First-principles data

At the HSE06@PBE level, the theta-Al₂O₃(110) surface (11.4 Å slab) shows an electron affinity χ of 2.78 eV. Experiment gives Al2O3 (phase not stated) an electron affinity of 1 eV.
According to HSE06+D3(BJ), the (100) surface of Cu2CdTiS4 (I-42m) (13.6 Å film) has an ionisation energy of 6.94 eV.
At the DFT (PBEsol) level, a (101̄0) slab of NNb (approximately 10 Å thick, with In on the outermost Nb sites) shows an average DOS within approximately ±0.2 eV of the Fermi level of 0.328 states/eV per atom.
According to r2SCAN meta-GGA, a two-dimensional crystal of MoS₂Te₂W has a directionally averaged hole effective mass (harmonic mean) of 3.062 m_0.
At the revPBE level, the AsBiGa₂(112̄0) surface (R3m) (6.3 Å slab) shows an average DOS within approximately ±0.2 eV of the Fermi level of 0.126 states/eV per atom.
At the PBE+D3(BJ) level, a neutral S vacancy (site 1 of 4) in TaMoS4 (P-3m1) (36-atom cell) (remark: doubtful) shows an average DOS within approximately ±0.4 eV of the Fermi level of 0.287 states/eV per atom.
At the MACE-MPA-0+D3(BJ) (machine-learned potential) level, VAsO5 (P-1) (remark: doubtful: it relaxed to a cell whose proportions differ from the given one's by over 8%) shows a VRH shear modulus G of 11.44 GPa, an E_VRH of 27.74 GPa and a Poisson's ratio from the Hill-averaged bulk and shear moduli of 0.213.
At the MACE-MPA-0 (machine-learned potential) level, a neutral Li interstitial in Li (Im-3m) (32-atom cell, from the pure elements) shows a defect formation enthalpy ΔH_f of 0.70 eV.
According to DFT (PBE), the SiTi(100) surface (Cmmm) (9.1 Å slab) has a nearest-neighbor distance averaged over all atoms of 2.636 Å, a height difference between the highest and lowest nuclei in the film of 7.372 Å and a smallest interatomic separation of 2.610 Å.
According to r2SCAN meta-GGA, neutral Si(Cr) in CrSi (P2₁3) (supercell of 32 atoms, under silicon-rich conditions) (remark: doubtful: it includes the strain energy of another functional's geometry) has a defect formation enthalpy ΔH_f of 0.91 eV.
According to revPBE+D3, neutral Ca(Zn) in CaP₂Zn₂ (P3̄m1) (30 atoms per supercell, pure elements as reference) (remark: doubtful: it includes the strain energy of another functional's geometry) has a defect formation enthalpy ΔH_f of -0.27 eV.
At the BLYP level, the L12 FeNi₃(111) surface (8.2 Å slab) shows a work function Φ of 4.52 eV.
According to LDA (VWN), B2 CdSr has an average DOS within approximately ±0.4 eV of the Fermi level of 0.751 states/eV per atom.
At the DFT (PBEsol) level, a (001) film of RuCoSi2 (about 9 Å thick, with Pt for the outermost Ru) shows a nearest-neighbor distance averaged over all atoms of 2.347 Å, a thickness between the outermost atoms of 7.550 Å and a separation between a replacement atom and the closest atom in the rest of the thin film of 2.369 Å.
At the PET-OMat-S (machine-learned potential) level, the B2 AlCo(110) surface (10.1 Å slab) shows a surface energy per unit area of 2.09 J/m^2.
At the DFT (PBE) level, CuAg4Al (Pm) shows a volume of 16.4 A^3/atom.
At the DFT-LDA level, the CuLi₂O₂(010) surface (Immm) (7.2 Å slab) shows an average DOS within approximately ±0.2 eV of the Fermi level of 0.191 states/eV per atom, a spin polarisation of the electronic states near the Fermi level of -0.30 % and a largest local spin magnetic moment μ_spin of 0.504 μ_B.
According to DFT (PBEsol), CdS₃SeZn₃ (P3m1) (+3% biaxial strain in the (0001) plane, indexed on the ordered cell) has an a-axis length of 4.026 Å and a c-axis length of 12.65 Å.
At the PBE+D3(BJ) level, a sheet of ScNbS2Se2 (C2/m) (1 layer) shows an average DOS within approximately ±0.2 eV of the Fermi level of 0.176 states/eV per atom.
At the r2SCAN meta-GGA level, the Ni(111) surface (4.0 Å slab) shows a work function Φ of 5.01 eV. Experimentally, it has a work function of 5.3 eV ((111) face).
At the HSE06@PBE level, the (100) surface of InAl2P3 (Cmc21) (6.0 Å film) shows an electron affinity χ of 4.24 eV.
According to DFT (PBEsol), Ag(Zn) in chalcopyrite As₂GeZn (I4̄2d) (+3% equibiaxial strain parallel to (001), Ag doping level 12.5%) has an a-axis length of 5.829 Å, a c-axis length of 10.91 Å, an average of the 4 shortest interatomic distances from the doping site of 2.520 Å and a volume change per atom of 0.345 %.
According to PBE+D3(BJ), As(Se) (next to 3 Ta) in S₂Se₂TaW (P3m1) (1 in every 8 substituted) has an average DOS within approximately ±0.4 eV of the Fermi level of 0.388 states/eV per atom.
According to DFT (PBEsol), the ordered Ge₀.₅Si₀.₅O₂(110) surface (I4₁md) (8.6 Å slab) has a calculated energy band gap of 3.01 eV.